First-principles data

the RPA on the bulk modulus (on r2SCAN's orbitals) predicts that Al3GaN4 (space group Pm) has a RPA bulk modulus of 203 GPa. the RPA on the bulk modulus (on r2SCAN's orbitals) gives IrOTi3 (space group Cmcm) a RPA bulk modulus of 202 GPa. the RPA on the bulk modulus (on r2SCAN's orbitals) gives langasite-type Ga5La3O14Zr a RPA bulk modulus of 135.8 GPa. the RPA on the bulk modulus (on r2SCAN's orbitals) predicts that Cu2S3SeSiZn (space group Cm) has a RPA bulk modulus of 81.1 GPa. the RPA on the bulk modulus (on r2SCAN's orbitals) gives IGZO (space group R3m) a RPA bulk modulus of 198.6 GPa. the RPA on the bulk modulus (on r2SCAN's orbitals) predicts that LaPS3 (space group Pna2_1) has a RPA bulk modulus of 60.1 GPa. the RPA on the bulk modulus (on r2SCAN's orbitals) predicts that AlZn2Zr2 (space group P4/mbm) has a RPA bulk modulus of 111.7 GPa. the RPA on the bulk modulus (on r2SCAN's orbitals) gives LaAuSb2 (space group P4/nmm) a RPA bulk modulus of 78 GPa. the RPA on the bulk modulus (on r2SCAN's orbitals) predicts that Hf6InN (space group R-3) has a RPA bulk modulus of 133.5 GPa. the RPA on the bulk modulus (on r2SCAN's orbitals) gives LuPdZn (space group P-62m) a RPA bulk modulus of 99 GPa. the RPA on the bulk modulus (on r2SCAN's orbitals) predicts that ThNiIn (space group P-62m) has a RPA bulk modulus of 107 GPa. the RPA on the bulk modulus (on r2SCAN's orbitals) gives Ti5CO2N2 (space group C2/m) a RPA bulk modulus of 250 GPa. the RPA on the bulk modulus (on r2SCAN's orbitals) gives CaTeF6 (space group Fm-3m) a RPA bulk modulus of 56.6 GPa. the RPA on the bulk modulus (on r2SCAN's orbitals) gives Al4As4SeZn (space group R3m) a RPA bulk modulus of 72.3 GPa. the RPA on the bulk modulus (on r2SCAN's orbitals) predicts that GaYZr (space group I4/mmm) has a RPA bulk modulus of 80.6 GPa. the RPA on the bulk modulus (on r2SCAN's orbitals) gives Sc2CuSi2 (space group P4/mbm) a RPA bulk modulus of 105 GPa. the RPA on the bulk modulus (on r2SCAN's orbitals) predicts that C2Hf3Pb (space group P6_3/mmc) has a RPA bulk modulus of 165 GPa. the RPA on the bulk modulus (on r2SCAN's orbitals) predicts that FNSc2 (space group R-3m) has a RPA bulk modulus of 109.9 GPa. the RPA on the bulk modulus (on r2SCAN's orbitals) gives AuAl (space group Pnma) a RPA bulk modulus of 120 GPa. the RPA on the bulk modulus (on r2SCAN's orbitals) predicts that Tl2BiSbTe4 (space group P2/m) has a RPA bulk modulus of 34.9 GPa. the RPA on the bulk modulus (on r2SCAN's orbitals) predicts that Hf3Zr2Ni2 (space group C2/m) has a RPA bulk modulus of 128 GPa. the RPA on the bulk modulus (on r2SCAN's orbitals) predicts that Ca2Cu2Si (space group C2/c) has a RPA bulk modulus of 61.2 GPa. the RPA on the bulk modulus (on r2SCAN's orbitals) gives K2NaYF6 (space group Fm-3m) a RPA bulk modulus of 41 GPa. the RPA on the bulk modulus (on r2SCAN's orbitals) predicts that BiIn3Te2 (space group I4/mmm) has a RPA bulk modulus of 51 GPa.